Calculated properties

When the manganese bismuth (10-10) surface in P6_3/mmc, #194 (3.7 Å film) is calculated with PET-OMat-S (machine-learned potential), the surface energy is 0.61 J/m^2. When the Co5Fe (11-20) surface in P-6m2, #187 (4.9 Å film) is calculated with MACE-MPA-0 (machine-learned potential), the surface energy is 2.47 J/m^2. When the (110) surface of FeCoPtNi in Pmm2 (6.3 Å film) is calculated with PET-OMat-S (machine-learned potential), the surface energy is 1.83 J/m^2. When the (010) surface of Cd5SeTe4 in R3m (4.5 Å film) is calculated with SevenNet-l3i5 (machine-learned potential), the surface energy is 0.15 J/m^2. We ran PET-OMAD-S (machine-learned potential) on the (11-20) surface of TiMoN2 in P-6m2 (7.1 Å film) and found that its surface energy is 2.80 J/m^2. We ran DFT (PBE) on the AgNaO (110) surface in F-43m, #216 (8.1 Å film) and found that its surface energy is 0.14 J/m^2. When the (11-20) surface of In5P4As in R3m (6.4 Å film) is calculated with DFT-LDA (remark: doubtful: it includes the strain energy of another functional's geometry), the surface energy is 0.79 J/m^2. We ran rigid-ion Morse (force field) on the thortveitite-type scandium disilicate (110) surface (10.3 Å film) and found that its surface energy is 1.15 J/m^2. We ran PET-OMat-S (machine-learned potential) on the (11-20) surface of RhCo in R-3m (3.9 Å film) and found that its surface energy is 2.28 J/m^2. When the (110) surface of ZrNF in F-43m (3.6 Å film) is calculated with DFT (PBE) (remark: doubtful: it includes the strain energy of another functional's geometry), the surface energy is 0.45 J/m^2. When the MnCaSi (100) surface in P4/nmm, #129 (7.8 Å film) is calculated with DFT (PBEsol), the surface energy is 1.30 J/m^2. When the alpha-diplatinum silicide (100) surface (9.8 Å film) is calculated with PET-OMat-S (machine-learned potential), the surface energy is 1.45 J/m^2. We ran WC on a (001)-oriented surface of low cristobalite (silica) (8.8 Å film) (remark: doubtful: it includes the strain energy of another functional's geometry) and found that its surface energy is 2.01 J/m^2. In the lab, SiO2 (amorphous) shows a mean surface energy of 0.26 J/m² (siloxane (Si-O-Si) surface). When the WGeSi (010) surface in Fmm2, #42 (14.0 Å film) is calculated with MACE-MPA-0 (machine-learned potential), the surface energy is 1.47 J/m^2. When the Ga3Al3As3Bi2Sb (010) surface in Cm, #8 (19.2 Å film) is calculated with PET-OMat-S (machine-learned potential), the surface energy is 0.35 J/m^2. When the (110) surface of MgHg2 in I4/mmm (10.8 Å film) is calculated with SevenNet-0 (machine-learned potential), the surface energy is 0.18 J/m^2. We ran SevenNet-0 (machine-learned potential) on the polar orthorhombic zirconia (100) surface (8.0 Å film) and found that its surface energy is 1.00 J/m^2. Experimentally, ZrO2 (amorphous) has a mean surface energy of 0.7 J/m² (surface enthalpy, derived from calorimetric data). We ran DFT (PBE) on the TaYSi2 (010) surface in Pmc2_1, #26 (10.6 Å film) (remark: doubtful: it includes the strain energy of another functional's geometry) and found that its surface energy is 1.50 J/m^2. When the Cd3Sc (0001) surface in P6_3/mmc, #194 (4.9 Å film) is calculated with DFT (PBEsol) (remark: doubtful: it includes the strain energy of another functional's geometry), the surface energy is 0.96 J/m^2. When the (11-20) surface of W2CSi in P-6m2 (10.4 Å film) is calculated with PET-MAD-S 1.6 (machine-learned potential), the surface energy is 3.09 J/m^2. When the Al2GaP3 (100) surface in I-4m2, #119 (5.8 Å film) is calculated with r2SCAN meta-GGA (remark: doubtful: it includes the strain energy of another functional's geometry), the surface energy is 1.06 J/m^2. We ran DFT (PBE) on the SnCdPSb (11-20) surface in R3m, #160 (8.7 Å film) and found that its surface energy is 0.43 J/m^2. When the (100) surface of HfNi2Si2 in I4/mmm (7.4 Å film) is calculated with WC (remark: doubtful: it includes the strain energy of another functional's geometry), the surface energy is 2.62 J/m^2. When the alpha-iron (110) surface (13.8 Å film) is calculated with DFT (PBE) (remark: doubtful: it includes the strain energy of another functional's geometry), the surface energy is 2.46 J/m^2. As measured, Fe (Im-3m) has a mean surface energy of 1.95 J/m² (in ultra high vacuum or helium).